am-InGaZnO$_4$ with a surface OH concentration of 6.9 per nm², C atom (bonded to 2 H and C, and to Ga of the surface) of intact adsorbed C2H4, 0.86 nm⁻² coverage
functional: HSE06 ΔSCF on r²SCAN+rVV10 geometries
remark: not checked against measurements; one small patch, and a learned potential made the glass; the surface is metastable, as it has a lower form; a bond of the surface opens
core-level C 1s binding-energy shift (relative to C bonded to 2 H and C in gaseous C2H4): -2.15 eV

am-SiO$_2$ with a surface OH concentration of 4.1 per nm², C atom (in C2H6Si; bonded to 3 H and Si; one of 2 alike) of the adsorbed product of the step O-H* + O-SiMe2(NMe2)* → (O)2SiMe2* + HNMe2 (earlier: SiMe2(NMe2)2 binds at O-H and loses NMe2 as HNMe2), 0.69 nm⁻² coverage
functional: HSE06 ΔSCF on r²SCAN+rVV10 geometries
remark: not checked against measurements; one small patch, and a learned potential made the glass; the surface is metastable, as it has a lower form; the product may have lower forms
core-level C 1s binding-energy shift (relative to C bonded to 3 H and Si in gaseous SiMe2(NMe2)2): 0.55 eV

clean RuAl(110), C atom (bonded to H, O and 2 C) of intact adsorbed AlMe2(OiPr), 1.00 nm⁻² coverage
functional: RPBE ΔSCF on r²SCAN+rVV10 geometries
remark: not checked against measurements; at best metastable, as a reacted form is lower
core-level C 1s binding-energy shift (relative to C bonded to H, O and 2 C in gaseous AlMe2(OiPr), after adding the adsorbate-free surface's work function): -0.63 eV

NH$_2$- and NH-covered beta-phase Si$_3$N$_4$(0001) (6.0 and 6.0 per nm², respectively), C atom (in C3H12HfN3; bonded to 3 H and N) of the adsorbed product of the step N-Hf(NH2)(NEtMe)2* + NH3 → N-Hf(NH2)2(NEtMe)* + HNEtMe (earlier: Hf(NEtMe)4 binds at N-H and loses NEtMe as HNEtMe, then NH3 replaces the grafted group's NEtMe with NH2, releasing HNEtMe), 0.67 nm⁻² coverage
functional: r²SCAN ΔSCF on r²SCAN+rVV10 geometries
remark: not checked against measurements; the product may have lower forms
core-level C 1s binding-energy shift (relative to C bonded to 3 H and N in gaseous Hf(NEtMe)4): -1.27 eV
initial-state part of the C 1s shift (relative to C bonded to 3 H and N in gaseous Hf(NEtMe)4): -0.57 eV
final-state (screening) part of the C 1s shift (relative to C bonded to 3 H and N in gaseous Hf(NEtMe)4): -0.70 eV

hydroxylated (-111) surface of monoclinic ZrO$_2$ with 4.5 bridging OH groups per nm², C atom (in C3H7Cl2Si; bonded to 2 H, C and Si) of reacted Si(nPr)Cl3 (split into C3H7Cl2Si (on O and Zr) and Cl (on Zr)), 0.75 nm⁻² coverage
functional: r²SCAN ΔSCF on r²SCAN+rVV10 geometries
remark: not checked against measurements; other products may be lower
core-level C 1s binding-energy shift (relative to C bonded to 2 H, C and Si in gaseous Si(nPr)Cl3): -2.08 eV
initial-state part of the C 1s shift (relative to C bonded to 2 H, C and Si in gaseous Si(nPr)Cl3): -1.01 eV
final-state (screening) part of the C 1s shift (relative to C bonded to 2 H, C and Si in gaseous Si(nPr)Cl3): -1.07 eV

pristine ruthenium (0001) substrate, C atom (in C2H6In; bonded to 3 H and In; one of 2 alike) of the adsorbed product of the step InMe3 → InMe2* + Me*, 0.99 nm⁻² coverage
functional: r²SCAN ΔSCF on r²SCAN+rVV10 geometries
remark: not checked against measurements; the product may have lower forms
core-level C 1s binding-energy shift (relative to C bonded to 3 H and In in gaseous InMe3, after adding the adsorbate-free surface's work function): -1.50 eV
initial-state part of the C 1s shift (relative to C bonded to 3 H and In in gaseous InMe3, after adding the adsorbate-free surface's work function): 0.83 eV
final-state (screening) part of the C 1s shift (relative to C bonded to 3 H and In in gaseous InMe3, after adding the adsorbate-free surface's work function): -2.33 eV

TiN(111), with a full layer of O in the places of the next N, and H on one O in three, C atom (in C6H19N2Si, which has no bond to the surface; bonded to 3 H and N; C-N 1.46 Å) of reacted SiMe2(NMe2)2 (turned into C6H19N2Si (with H from the slab, with no bond to the surface)), coverage 1.08 per nm²
functional: RPBE ΔSCF on r²SCAN+rVV10 geometries
remark: not checked against measurements; an idealized termination; other products may be lower; the hole is probably overscreened in this small cell; a charge-transfer final state, so the main line may lie higher
core-level C 1s binding-energy shift (relative to C bonded to 3 H and N in gaseous SiMe2(NMe2)2, after adding the adsorbate-free surface's work function): -0.57 eV

p(2×1)-O/Mo(110) (0.5 ML, threefold hollow), C atom (in CH3; bonded to 3 H, and to 3 Mo of the surface) of reacted HfCp2Me2 (split into C11H13Hf (on O) and CH3 (on Mo)), 0.89 nm⁻² coverage
functional: r²SCAN ΔSCF on r²SCAN+rVV10 geometries
remark: not checked against measurements; other products may be lower
core-level C 1s binding-energy shift (relative to C bonded to 3 H and Hf in gaseous HfCp2Me2, after adding the adsorbate-free surface's work function): 0.55 eV
initial-state part of the C 1s shift (relative to C bonded to 3 H and Hf in gaseous HfCp2Me2, after adding the adsorbate-free surface's work function): 3.04 eV
final-state (screening) part of the C 1s shift (relative to C bonded to 3 H and Hf in gaseous HfCp2Me2, after adding the adsorbate-free surface's work function): -2.49 eV

bare (100)-oriented silicon surface with asymmetric dimers in a primitive (2×2) pattern, C atom (bonded to 3 H and N; one of 8 alike) of intact adsorbed Zr(NMe2)4, 0.85 nm⁻² coverage
functional: HSE06 ΔSCF on r²SCAN+rVV10 geometries
remark: not checked against measurements
core-level C 1s binding-energy shift (relative to C bonded to 3 H and N in gaseous Zr(NMe2)4): 0.10 eV

bare CoSi$_2$(111) slab whose topmost trilayer is Si–Co–Si, C atom (bonded to 2 H, C and S) of intact adsorbed BuSH, 0.91 nm⁻² coverage
functional: RPBE ΔSCF on r²SCAN+rVV10 geometries
remark: not checked against measurements
core-level C 1s binding-energy shift (relative to C bonded to 2 H, C and S in gaseous BuSH, after adding the adsorbate-free surface's work function): -1.42 eV

α-Al2O3 (R-3c), C on Al's site next to Zn on Al's site, charge 0, atom: C with 3 O at 1.28 to 1.32 Å, part of the defect
functional: PBEsol ΔSCF on r²SCAN geometries
remark: such values missed their lab check; less sure, as charge may have moved towards the hole
core-level C 1s binding-energy shift (relative to C on Al's site at charge +1): -0.49 eV

am-HfO$_2$ with a surface OH concentration of 6.7 per nm², C atom (bonded to H, O and C, and to O of the surface) of intact adsorbed butanal, 0.84 nm⁻² coverage
functional: HSE06 ΔSCF on r²SCAN+rVV10 geometries
remark: not checked against measurements; one small patch, and a learned potential made the glass; a bond of the surface opens
core-level C 1s binding-energy shift (relative to C bonded to H, O and C in gaseous butanal): -1.35 eV

SiO$_2$/4H-SiC stack with (0001) and (000-1) interfaces (model 4), C atom (bonded to 4 Si at 1.83 to 1.91 Å; 2.7 Å from the defect's centre; 1.4 Å into the 4H-SiC from the interface at the Si face (0001) of 4H-SiC) at a C dangling bond (backed by three Si, a C adatom on the hollow site) (charge -1; 0.4 Å into the amorphous SiO2 from the interface at the Si face (0001) of 4H-SiC) in a stack
functional: PBEsol ΔSCF on HSE06 geometries
remark: atoms' shifts narrowly missed their lab check; one small model of the interface
core-level C 1s binding-energy shift (relative to the mean line inside the 4H-SiC without the defect): -0.93 eV
initial-state part of the C 1s shift (relative to the mean line inside the 4H-SiC without the defect): -1.01 eV
final-state (screening) part of the C 1s shift (relative to the mean line inside the 4H-SiC without the defect): 0.08 eV

4H-SiC (P63mc), B on Si's site next to interstitial O, 4H polytype, charge -1, on the Si site with 4 C at 1.89 to 1.90 Å, atom: C with 1 O at 1.42 Å and 3 Si at 1.85 to 1.86 Å, 1.4 Å from the defect
functional: HSE06 ΔSCF on r²SCAN geometries
remark: such values missed their lab check
core-level C 1s binding-energy shift (relative to the same site in the perfect crystal): 0.54 eV
core-level C 1s binding-energy shift (relative to the mean over C's sites in the perfect crystal): 0.57 eV

pristine iridium (111) substrate, C atom (bonded to 3 C and Ru; one of 2 alike) of intact adsorbed Ru(EtCp)2, 0.98 nm⁻² coverage
functional: RPBE ΔSCF on r²SCAN+rVV10 geometries
remark: not checked against measurements; partly dissociated, with a bond stretched by over 18%; at best metastable, as a reacted form is lower; the hole is probably overscreened in this small cell; a charge-transfer final state, so the main line may lie higher
core-level C 1s binding-energy shift (relative to C bonded to 3 C and Ru in gaseous Ru(EtCp)2, after adding the adsorbate-free surface's work function): 0.81 eV

pristine rhodium (111) substrate, C atom (bonded to F, and to 3 Rh of the surface) of intact adsorbed CF, 1.01 nm⁻² coverage
functional: RPBE ΔSCF on r²SCAN+rVV10 geometries
remark: not checked against measurements
core-level C 1s binding-energy shift (relative to C bonded to 4 H in gaseous CH4, after adding the adsorbate-free surface's work function): -0.44 eV